Computed values

With CCSD(T)//ωB97X-D3(BJ), we obtain for the gas-phase dissociation MoO2Me → MoO2 + CH3 (remark: not checked against measurements; some of this molecule's thresholds have a large triples correction) a bond dissociation energy at 0 K of 3.02 eV.

Calculations on gas-phase C₂F₃I fragmenting into CFICF and atomic fluorine (parent molecule: trifluoroiodoethylene) with PBE0-D3(BJ)//ωB97X-D3(BJ) (remark: not checked against measurements) yield a bond dissociation energy at 0 K of 5.28 eV.

With CCSD(T)//ωB97X-D3(BJ), we obtain for the dissociation of gaseous BH₂(OH₂) into BH₂ and H₂O (remark: not checked against measurements; the neutral has a lower form) a bond dissociation energy at 0 K of 0.53 eV.

Calculations on the dissociation of gaseous RhH into Rh and H atoms with ωB97M-V//ωB97X-D3(BJ) (remark: not checked against measurements; a ground state's spin is unsure; an atom's spin-orbit lowering may be too small) yield a bond dissociation energy at 0 K of 2.99 eV.

Calculations on the gas-phase dissociation Si3H8 → SiH(SiH3)2 + H with PBE0-D3(BJ)//ωB97X-D3(BJ) (remark: not checked against measurements) yield a bond dissociation energy at 0 K of 3.48 eV.

With B2GP-PLYP-D3(BJ)//ωB97X-D3(BJ), we obtain for the gas-phase dissociation GaMe2(iPr) → GaMe2 + iPr (remark: not checked against measurements) a bond dissociation energy at 0 K of 2.80 eV.

Calculations on the gas-phase dissociation SiPh(OMe) → Si(OMe) + Ph with PBE0-D3(BJ)//ωB97X-D3(BJ) (remark: not checked against measurements) yield a bond dissociation energy at 0 K of 3.58 eV.

Calculations on the gas-phase dissociation GeH(NH2)2 → Ge(NH2)2 + H with r2SCAN-D4//ωB97X-D3(BJ) (remark: not checked against measurements) yield a bond dissociation energy at 0 K of 1.30 eV.

With r2SCAN-D4//ωB97X-D3(BJ), we obtain for gas-phase GeH₂F₂ fragmenting into GeH₂F and atomic fluorine (remark: not checked against measurements) a bond dissociation energy at 0 K of 5.44 eV.

Calculations on gas-phase GeCl₃I fragmenting into GeCl₃ and atomic iodine with ωB97M-V//ωB97X-D3(BJ) (remark: not checked against measurements) yield a bond dissociation energy at 0 K of 2.42 eV.

With CCSD(T)//ωB97X-D3(BJ), we obtain for gas-phase SbOBr₃ fragmenting into SbOBr₂ and atomic bromine (remark: not checked against measurements) a bond dissociation energy at 0 K of 2.33 eV.

Calculations on the gas-phase dissociation SeCl(NHMe) → SeCl + NHMe with r2SCAN-D4//ωB97X-D3(BJ) (remark: not checked against measurements) yield a bond dissociation energy at 0 K of 2.36 eV.

With r2SCAN-D4//ωB97X-D3(BJ), we obtain for the dissociation of gaseous GeBr into Ge and Br atoms (remark: not checked against measurements; an atom's spin-orbit lowering may be too small) a bond dissociation energy at 0 K of 3.66 eV.

Calculations on gas-phase CH₃CHF₂ fragmenting into CHF₂CH₂ and atomic hydrogen (parent molecule: 1,1-difluoroethane) with r2SCAN-D4//ωB97X-D3(BJ) (remark: not checked against measurements) yield a bond dissociation energy at 0 K of 4.22 eV.

Calculations on the gas-phase dissociation C6H5Br → Ph + Br (parent molecule: bromobenzene) with ωB97M-V//ωB97X-D3(BJ) (remark: not checked against measurements) yield a bond dissociation energy at 0 K of 3.47 eV.

Calculations on the gas-phase dissociation CF3Br → CF3 + Br with r2SCAN-D4//ωB97X-D3(BJ) (remark: not checked against measurements) yield a bond dissociation energy at 0 K of 2.91 eV.